Computed values

At the r2SCAN with the coupling to phonons level, Sc4As3S (No. 65) shows a Sommerfeld constant from r2SCAN with any spin-orbit coupling correction included of 5.27 mJ/(mol K²). At the G0W0@r2SCAN level, C6ON4 (No. 14) shows a calculated G0W0 direct quasiparticle gap of 8.46 eV. At the vdW-DF-cx level, Zn2Mg6Ba (No. 10) shows a volume of 25.2 Å³ per atom. According to HSE06, WScN3 (No. 161) has a calculated smallest direct gap of 2.50 eV. According to r2SCAN, AuLaO2 (No. 11) has a magnetic moment per atom of 0.00 μB/atom. At the AMSET without the carriers' screening of phonons (r2SCAN's bands fitted to HSE06's, with spin-orbit coupling) level, arsenopyrite-type RuSbTe shows an AMSET electron drift mobility at T = 300 K of 13 cm2/V·s, an AMSET-calculated power factor (PF) at 300 K, maximised over electron concentration of 23.9 μW/(cm K²), an n-type Seebeck coefficient S (10¹⁹ cm⁻³, 300 K, AMSET) of -469 uV/K, a peak n-type ZT at 300 K with an assumed lattice thermal conductivity of 0.43, an electron drift mobility along the second-best axis at T = 300 K from AMSET of 11 cm2/V·s and a polar optical phonon scattering rate of electrons in the pure crystal at 300 K of 43.5 per ps. At the r2SCAN+rVV10 level, Zr2LaNaO6 (No. 44) shows an E_f of -3.50 eV/atom. According to r2SCAN, the Ag4SrSi2 (150) surface (No. 65) has a work function of 3.72 eV.